Computed values

| formula | space group | case | functional | remark | result |
|---|---|---|---|---|---|
| Sc2InN | Cmcm | - | HSE06 | - | mean density of states in a window of roughly ±0.4 eV centred on E$_F$ 0.448 states/eV per atom |
| SrO3 | Aea2 | - | SevenNet-0 (machine-learned potential) | doubtful: it relaxed to a cell whose proportions differ from the given one's by over 8% | bulk modulus B$_0$ 61 GPa |
| WC-type MoN | - | - | PBEsol+SOC | - | mean density of states in a window of roughly ±0.4 eV centred on E$_F$ 0.562 states/eV per atom |
| AlGa$_2$In$_3$Te$_6$ | Cm, No. 8 | - | LDA | - | enthalpy of formation -0.28 eV/atom |
| Ge$_2$Pt$_7$Zr | I4/mmm, No. 139 | - | r2SCAN+D3(BJ) | - | enthalpy of formation -0.73 eV/atom |
| PtZn$_3$ | Pm-3m, No. 221 | neutral O interstitial, 32 atoms per supercell | r2SCAN | - | maximum host-atom displacement 0.158 Å |
| Ag$_7$Al | P-1, No. 2 | neutral vacant Ag site (site 3 of 4), 24 atoms per supercell | HSE06 | - | mean density of states in a window of roughly ±0.4 eV centred on E$_F$ 0.244 states/eV per atom |
| Ge$_3$Si$_5$Ta$_2$Ti$_2$ | C2, No. 5 | In at the Si position (next to 4 Ge, 5 Si, 3 Ta and 2 Ti), site fraction 1/10 | r2SCAN | - | mean density of states in a window of roughly ±0.4 eV centred on E$_F$ 0.280 states/eV per atom |